First-principles data

h-BN, boron–nitrogen divacancy, at the measured lattice, charge 0, atom: B with 2 N at 1.44 to 1.49 Å and 1 B at 1.94 Å, 1.3 Å from the defect
functional: r2SCAN
B Bader charge q (ground state): 1.47 e
Bader charge difference Δq of B (defective minus pristine crystal): -0.75 e

Ru (P63/mmc), cleavage through a sheet of interstitial B in the (0001) plane, 3.95 B per nm² or 1 per 4 primitive cells of the plane, neutral cell, cut between atomic planes 2.13 Å apart, with B in the crystal before cleaving
functional: r2SCAN
Bader charge on B: -0.10 e
shortest boron-ruthenium distance: 2.032 Å
dilation normal to the plane of the sheet: 0.16 Å

Si2N2O (Cmc21), pair made of a boron dopant on a silicon site and the hydrogen interstitial, charge 0, atom: B with 3 N at 1.48 to 1.49 Å, part of the defect
functional: r2SCAN
B Bader charge q (ground state): 2.24 e

SiO2(101) (α-cristobalite, single SiOH: 4.9 nm⁻²), B atom (in BClHO; bonded to O and Cl, and to O of the surface) of the adsorbed product of the step O-BCl2* + H2O → O-BCl(OH)* + HCl (earlier: BCl3 binds at O-H and loses Cl as HCl), adsorbate coverage of 0.61 per nm²
functional: r2SCAN on r2SCAN+rVV10 geometries
remark: the product may have lower forms
ground-state QTAIM charge of B: 2.29 e
atoms-in-molecules (AIM) charge on B with the core vacancy present and its charge counted: 1.71 e
gain in QTAIM electron population of the adsorbate due to the core hole (exaggerates the charge transfer): 0.45

Si(100)-(2×1) with the dangling bond of every dimer atom saturated by one H, B atom (in B2H5; bonded to 3 H and B, and to Si of the surface) of the adsorbed product of the step Si-H* + B2H6 → Si-B2H5* + H2, adsorbate coverage of 0.85 per nm²
functional: r2SCAN on r2SCAN+rVV10 geometries
remark: the product may have lower forms
ground-state QTAIM charge of B: 0.76 e

B_i in amorphous Ta2N, relaxed from the largest voids, site-averaged
functional: r2SCAN
remark: a learned potential made the glass
net atomic charge of B from Bader analysis, saddle point of the easiest hop: -0.83 e
atoms-in-molecules (AIM) volume of B at the saddle of the easiest diffusion jump: 11.1 Å³
magnetic moment on B at the transition state for the lowest-energy-barrier hop: 0.0 μB
minimum B–neighbour separation at the saddle point of the most facile hop: 1.94 Å

Ti2AlC (P63/mmc), boron hopping between interstitial positions, at the highest saddle for diffusion within the (001) plane, B next to 3 Al and 2 Ti, host Al displaced off the lattice sites
functional: r2SCAN
Bader charge on B: -2.12 e
B Bader volume: 20.5 Å³

adsorbate-free W (110) facet, B atom (bonded to 4 H and B) of intact adsorbed B2H6, adsorbate coverage of 0.88 per nm²
functional: r2SCAN on r2SCAN+rVV10 geometries
remark: partly dissociated, with a bond stretched by over 18%; at best metastable, as a reacted form is lower
ground-state QTAIM charge of B: 1.77 e
atoms-in-molecules (AIM) charge on B with the core vacancy present and its charge counted: -0.24 e
gain in QTAIM electron population of the adsorbate due to the core hole (exaggerates the charge transfer): 0.79